First-principles data

BiSbS2Br2 [P-1] by r2SCAN+D3(BJ) => electron effective mass m* 0.32 m₀
Ag2BiGaSe4 [I-4] by vdW-DF3-opt2 => electron effective mass m* 0.39 m₀